formula & system & functional & remark & result \\
\hline
missing oxygen atom with 2 added hydrogen atoms near the GaN(1-100)/SiO2 interface & in the amorphous SiO2, 0.7 Å away from interface 1 & HISS & one site in one model; a metastable level in HSE06; the same calculation in HSE06 missed its lab check & transition level above valence band of GaN (+1/0) 1.98 eV \\
V_O–H complex near the Al2SiO5/GaN(0001) interface & a-Al2SiO5/GaN(0001) Ga-face, interface 1, 0.8 Å into the a-Al2SiO5 & HISS & one site in one model; one charge is only metastable; the passivant doesn't stay bonded at the defect; the same calculation in HSE06 missed its lab check & transition level above valence band of GaN (+3/+2) 4.65 eV; transition level above valence band of GaN (+2/+1) -0.08 eV \\
Ga replacing Si near the interface of Si3N4 on the polar GaN surfaces & 5.0 Å into the amorphous Si3N4 from interface 2, the N face, (000-1), of GaN against Si3N4, at a site bonded to 4 N & HSE & one site in one model; this method missed its lab check & transition level above valence band of GaN (0/-1) 2.15 eV; transition level below conduction band of GaN (0/-1) 1.06 eV; transition level above valence band of amorphous Si3N4 (0/-1) 1.73 eV; transition level below conduction band of amorphous Si3N4 (0/-1) 2.72 eV \\
Al vacancy near the interface of pseudomorphic Al0.25Ga0.75N on GaN(0001) & in Al0.25Ga0.75N, 6.1 Å from interface 2 (GaN (000-1), N face, against Al0.25Ga0.75N), 4 N neighbours & TASK & one site in one model; one charge is only metastable; the defect moves or rebonds away from this site; a broken-symmetry spin state; the same calculation in HSE06 missed its lab check & transition level above valence band of GaN (+2/+1) -0.32 eV \\
HfO2/GaN(0001) interface with a nearby oxygen vacancy & amorphous HfO2 on GaN(0001) (Ga face), interface no. 1, 3.3 Å from the interface into the HfO2, site with 4 Hf nearest neighbours & TASK & one site in one model; one charge is only metastable; not converged with the cell's size; the same calculation in HSE06 missed its lab check & transition level above valence band of GaN (-1/-2) 3.16 eV \\
Ga vacancy near the pseudomorphic Al0.5Ga0.5N/GaN(0001) interface & 1.6 Å deep in GaN from interface 2, the N-polar (000-1) face of GaN in contact with Al0.5Ga0.5N, 4-fold N coordinated & TASK & one site in one model; one charge is only metastable; the defect moves or rebonds away from this site; not converged with the cell's size; the same calculation in HSE06 missed its lab check & transition level above valence band of GaN (+4/+3) -0.53 eV \\